Task: estimate the rev-vdW-DF2 result for a bilayer of H-MoSeTe (Se-Mo-Te from the bottom) on H-MoSeTe (Te-Mo-Se from the bottom) midway between AbA BaB and AbA CbC stacking (sites labeled bottom to top, uppercase for anions and lowercase for cations) (remark: not checked against measurements; sensitive to the choice of valence shells).
Answer: energy relative to AbA BaB stacking 20.91 meV per unit cell and interlayer spacing between the facing atomic planes 3.219 Å

Q: What does DFT (r2SCAN) give for Y on Zr's site next to interstitial F in monoclinic ZrO2 (space group P21/c) (in its lowest form at each charge) (remark: not checked against measurements)?
A: The relaxation volume (charge -2, Fermi level at the valence band top) is 10.9 Å³, the relaxation volume (charge -2, Fermi level at the conduction band bottom) is 10.7 Å³, the slope of the formation energy with tensile biaxial strain in the (001) plane (charge -2, Fermi level at the valence band top) is -113 meV/% and the slope of the formation energy with tensile strain under uniaxial stress along [100] (charge -2, Fermi level at the valence band top) is -80 meV/%.

Task: estimate the r²SCAN on HSE06 geometries result for Ni on Hf's site in HfSiO4 (space group I41/amd) (charge -1, spin 3/2, about Cs symmetry, nucleus: O with 1 Si at 1.62 Å, 1 Ni at 1.99 Å and 1 Hf at 2.20 Å, 1.99 Å from the atom with the most spin).
Answer: quadrupole coupling eQVzz/h of ¹⁷O 3.65 MHz and net spin on the atom (in its Voronoi cell) 0.079 electrons

Task: estimate the PBEsol ΔSCF on HSE06 geometries result for a C atom (bonded to 1 H at 1.09 Å and 3 Si at 1.79 to 1.84 Å; bonded to the added H; 1.0 Å into the 4H-SiC from the interface) at N on C's site with added H (charge 0; 2.1 Å into the 4H-SiC from the interface) in a stack of SiO2 on 4H-SiC(11-20) (remark: atoms' shifts narrowly missed their lab check; one small model of the interface).
Answer: core-level C 1s binding-energy shift (relative to the mean line inside the 4H-SiC without the defect) -0.30 eV, initial-state part of the C 1s shift (relative to the mean line inside the 4H-SiC without the defect) -0.82 eV and final-state (screening) part of the C 1s shift (relative to the mean line inside the 4H-SiC without the defect) 0.52 eV

Q: What does hybrid DFT (HSE06) give for a threefold-coordinated Ge atom with one dangling bond and three Ge neighbours, near the interface between SiO2 and Ge(001) (1.1 Å into the Ge from interface 2, total charge 0, reaction: Ge• + HF → Ge-F + H) (remark: one path at one site in one model; not checked against measurements)?
A: The energy of the initial state relative to the neutral dangling bond alone and HF in the gas is -0.30 eV, the energy of the final state relative to the neutral dangling bond alone and HF in the gas is 1.57 eV and the reaction energy from separated reactants to separated products is 1.57 eV.

Task: estimate the DFT (PBEsol) result for the band of the Si-Cl stretch of Cl bonded to Si (one mode per cell) at the reacting site before the step Cl* + H* → HCl(g) (at neighbouring atoms of two dimers in one row (Si-Cl and Ge-H)) on otherwise bare Si(001)-2×1 (2.4 nm² surface cell).
Answer: mean length of the stretching bonds 2.093 Å

Q: What does hybrid DFT (HSE06) give for OH on Te's site in free-standing monolayer GaTe (remark: a lower bound, as the guest's own compounds aren't counted; not checked against measurements)?
A: The formation energy when neutral (Ga-rich, with O from O2 gas and H from H2 gas) is -1.60 eV and the formation energy when neutral (Te-rich, with O from O2 gas and H from H2 gas) is -0.67 eV.

Task: estimate the HSE06 + a hydrogenic model with r²SCAN's band mass result for the K_i defect in tetragonal ordered Ga0.5Al0.5Sb (space group P-4m2) (chemically ordered alloy) (remark: a lower state may be missing; spin-orbit coupling matters here, and is left out; this method missed its lab check).
Answer: transition level above valence band (+1/0) 1.08 eV and transition level below conduction band (+1/0) 0.01 eV

Task: estimate the ωB97M-V/SMD//B3LYP-D4 result for TS2 for Si–Ge bond cleavage in Si(GeH3)(OH)F-GeH3 (SiGe cluster model) by aqueous HF2⁻ (3 further explicit waters, etchant at 1 mol/L, associative path; at this point: Si-Ge breaks) (remark: the vibrations don't confirm a saddle).
Answer: Si-Ge Wiberg bond order (bond to the leaving group) 0.15, intrinsic atomic orbital charge on the central Si 1.60 e and intrinsic atomic orbital charge on the leaving Ge -0.36 e

Q: What does DFT (r2SCAN) give for an O atom (bonded to 3 Ga; 2.98 Å from the defect) at interstitial H (charge -1; as H on metal; nearest metals Ga at 1.6 Å, Ga at 2.6 Å, Ga at 2.7 Å, Ga at 2.8 Å and Zn at 2.9 Å) in a-GaZnO (Ga:Zn = 5:1) (remark: not checked against measurements; a learned potential made the glass; usually not the lowest form at this charge; without the cell's charged background, about 0.2 eV higher per unit of positive charge; with the core hole its sign may differ)?
A: The initial-state O 1s binding-energy shift (relative to its element's mean in the defect-free film) is -0.08 eV and the initial-state O 1s binding-energy shift (relative to the same atom without the defect) is 0.49 eV.

Task: estimate the rev-vdW-DF2 result for interstitial oxygen just below the silicon-terminated (021) surface of ZrSi2 (axes c < a < b, the most weakly bound atom of an adsorbed layer of 4.9 O atoms/nm² (3 per cell), with the others left on the surface, most stable site 2.58 to 5.16 Å deep).
Answer: height of O above the clean surface's top atoms -4.01 Å, distance from O to the nearest Si 1.66 Å, distance from O to the nearest Zr 2.12 Å, distance from O to the nearest other O of the layer 4.62 Å and Bader charge of O -1.50 e

Q: What does rev-vdW-DF2 give for the reaction Pt(CH3)2(Cp)* → Pt(CH3)2* + (Cp)* on Pt(111) (remark: this method missed its lab check; an adsorbate's ring lies on the surface, and has nearly left its metal)?
A: The activation barrier from the adsorbed reactant is 0.41 eV.

Task: estimate the DFT (r2SCAN) result for the P_i defect in Al2MgO4 spinel (space group Fd-3m) (remark: the spin is unsure; a lower state may be missing; the guest may have taken a host atom's site).
Answer: unpaired electrons (charge +5) 0.0 and unpaired electrons (charge -3) 0.0

Q: What does r²SCAN+rVV10+SOC give for vanadium on In's site in free-standing monolayer InSe (remark: such values missed their lab check)?
A: The transition level above valence band (+1/0) is -0.01 eV, the transition level below conduction band (+1/0) is 2.06 eV, the transition level relative to the vacuum level (+1/0) is -6.25 eV, the transition level above valence band (0/-1) is 1.84 eV, the transition level below conduction band (0/-1) is 0.21 eV and the transition level relative to the vacuum level (0/-1) is -4.40 eV.

Q: What does LC-ωPBE-D3(BJ)/SMD//B3LYP-D4 with no outer waters and a literature proton hydration energy give for the aqueous reaction of [TaO(C2H4NO2)(OH)3]⁻ with H2O to give [TaO(C2H4NO2)(OH)4]²⁻ and H⁺ (ligand, in any protonation state: glycinate) (remark: the same calculation in ωB97M-V/SMD missed its lab check; the method's mean absolute error on like measurements is 4.1 log units)?
A: The pKa at 25 °C is 18.5.

Task: estimate the r²SCAN ΔSCF on r²SCAN+rVV10 geometries result for a C atom (bonded to 3 H and N; C-N 1.52 Å) of intact adsorbed SiMe3(NMe2) on AlN(0001) surface with three F atoms per four surface Al atoms (surface coverage 1.00 nm⁻²) (remark: its lab check passed, but had no case like this; the slab has an unscreened polarization field; the slab's own field lowers the top's lines by roughly 0.55 eV against the substrate's; a bond of the surface opens).
Answer: core-level C 1s binding energy (from the vacuum level of the adsorbate-free surface, calibrated to one measured line) 290.90 eV

Task: estimate the DFT (r2SCAN) result for I trapped at a vacancy in Pd (space group Fm-3m) (I next to 12 Pd) (remark: run without spin, though r2SCAN would give the crystal moments).
Answer: Bader charge of I 0.28 e and Bader volume of I 18.7 Å³

Task: estimate the DFT (LDA) result for a (001) superlattice of rock-salt MgO and BeO (5 and 1 cation planes in turn, stress-free, space group Pmc21, pseudocubic axes a ≤ b) (remark: the same calculation in r2SCAN+rVV10 missed its lab check; functionals give different space groups).
Answer: soft-mode frequency along a 297 cm-1 and soft-mode share of the ionic permittivity along a 0.10

Task: estimate the DFT (r2SCAN) result for rhenium interfacial diffusion at the coincidence-lattice interface of Mo(110) against Si3N4(0001) in its β phase (15:2 surface unit cells, twist angle 19.5°, in-plane strain in Si3N4 of 3.6% and 1.5%) (remark: this method missed its lab check; an idealized interface).
Answer: migration barrier of the pair of substitutional Re and a vacancy on Mo sites (along [-111]) 3.15 eV, migration barrier of the pair of substitutional Re and a vacancy on Mo sites (along [1-12]) 3.15 eV, migration barrier of the Re interstitial or interstitialcy (along [-111]) 4.98 eV and migration barrier of the Re interstitial or interstitialcy (along [1-12]) 4.58 eV

Q: What does transition-state theory on RPBE with r²SCAN+rVV10's prefactor give for one adsorbed nickel atom at a step with a triangular microfacet (B type) on the (111) surface of copper (remark: the same calculation in r2SCAN+rVV10 missed its lab check on barriers)?
A: The rate per path of descending the step by a hop (25 °C) is 350 s⁻¹, the rate per path of descending the step by a hop (100 °C) is 33000 s⁻¹, the rate per path of descending the step by a hop (250 °C) is 5.9e+06 s⁻¹ and the rate per path of descending the step by a hop (400 °C) is 1e+08 s⁻¹.

Q: What does DFT (r2SCAN) give for a Va_La-H_i pair in hexagonal La2O3 (charge -2, C1 but nearly Cs symmetry, local vibrational mode: the 2nd highest of 3, a bend or wag of H across its bond to O)?
A: The isotope shift of the harmonic wavenumber (¹⁸O in place of ¹⁶O at an O 0.97 Å from the defect's H) is -1.7 cm-1.

Q: What does CCSD(T)//ωB97X-D3(BJ) give for the gas-phase dissociative ionization e⁻ + CuCl(PMe3) → CuCl⁺ + PMe3 + 2 e⁻ (remark: not checked against measurements)?
A: The thermochemical threshold energy at 0 K is 12.59 eV.

Q: What does rev-vdW-DF2 give for an ordered monolayer of the amine C4H11N (R-NH2 → RNH2*, R = butyl) on bare tetragonal SrTiO3(001), TiO2-ended (3.3 molecules per square nanometre, with 1 in the computational cell) (remark: this kind of calculation missed its lab check; such changes were mostly too negative)?
A: The change in work function on coating (the step in the vacuum level, with no band bending) is -2.11 eV.

Task: estimate the DFT (r2SCAN) result for one carbon atom introduced into the amorphous W2N structure (in a single cell, at the most stable site, nearest W atoms at 2.11, 2.14, 2.15, 2.21, 2.21, 2.21 Å) (remark: a most stable site has a host atom moved to another place, and a lower one may have been missed; a learned potential made the glass).
Answer: vibrational frequency of C in the fixed host (lowest of three modes) 536 cm⁻¹, vibrational frequency of C in the fixed host (middle of three modes) 627 cm⁻¹ and vibrational frequency of C in the fixed host (highest of three modes) 717 cm⁻¹